Computed values

| Crystal | Space group | System | Theory | Remark | Highest zone-center phonon frequency [cm-1] |
|---|---|---|---|---|---|
| Ca2CdZn2Te5 | I-4m2 | - | PET-MAD-S 1.6 (machine-learned potential) | without LO-TO splitting | 253 |
| tetragonal AgCuZnGeTe4 | I-4 | - | HSE06 hybrid DFT | without LO-TO splitting | 231 |
| gamma'-MoC | P63/mmc | at 4 GPa | r2SCAN meta-GGA | without LO-TO splitting | 711 |
| orthorhombic ordered HgS0.5Se0.5 | Pmn2_1 | - | Stillinger-Weber (force field) | without LO-TO splitting | 342 |
| L12 TiIr3 | - | at 20 GPa | DFT (PBEsol) | without LO-TO splitting | 253 |
| orthorhombic Ni5As | Cmmm | - | r2SCAN meta-GGA | doubtful; without LO-TO splitting | 283 |
| Sr2FeO2F2 | I4/mmm | - | r2SCAN meta-GGA | without LO-TO splitting | 480 |
| orthorhombic Mg2PN3 | Cmc2_1 | +1% [001] uniaxial strain | r2SCAN+D3(BJ) | without LO-TO splitting | 1013 |
| rhombohedral LaPdCuZn | R3m | (11-20) biaxial strain, ε = -2.4% | DFT (PBEsol) | without LO-TO splitting | 220 |
| tetragonal MgAg2GeSe4 | I-4 | -0.8% [100] uniaxial strain | r2SCAN meta-GGA | without LO-TO splitting | 280 |
| rhombohedral Zn5S2SeTe2 | R3m | - | DFT (PBEsol) | without LO-TO splitting | 324 |
| tetragonal Ba3In2O6 | I4/mmm | (110) biaxial strain, ε = +2% | r2SCAN meta-GGA | without LO-TO splitting | 539 |
| monoclinic La4S2TeSeH4 | C2/m | (010) biaxial strain, ε = +1.5% | DFT (PBEsol) | without LO-TO splitting | 1051 |
| spinel MgTi2O4 | - | -1% [001] uniaxial strain | r2SCAN meta-GGA | without LO-TO splitting | 650 |
| monoclinic Zn5NiO6 | C2/m | [100], [010] shear strain component = +3% | PET-OMat-S (machine-learned potential) | without LO-TO splitting | 488 |
| orthorhombic VGa | Cmmm | - | r2SCAN meta-GGA | without LO-TO splitting | 294 |
| monoclinic Mn3BiI3 | Pm | - | r2SCAN meta-GGA | not the ground state; doubtful: it relaxed to a cell whose proportions differ from the given one's by over 8%; without LO-TO splitting | 203 |
| HfTi2Pt4As4 | I-42m | - | PET-MAD-S 1.6 (machine-learned potential) | without LO-TO splitting | 277 |
| monoclinic lanthanum scandate | P2_1/m | - | DFT (PBEsol) | without LO-TO splitting | 601 |
| monoclinic Au3Sn4 | C2/m | - | WC | without LO-TO splitting | 155 |
| cubic Nb2FeMn | Fm-3m | - | HSEsol | doubtful; without LO-TO splitting | 225 |
| NiSi2P3 | Imm2 | +2% uniaxial strain along [100] | DFT (PBEsol) | without LO-TO splitting | 502 |
| rhombohedral GeSnSeTe | R-3m | - | DFT (PBEsol) | without LO-TO splitting | 163 |
| orthorhombic KAu2PSe4 | I222 | at 1.5 GPa | r2SCAN meta-GGA | without LO-TO splitting | 421 |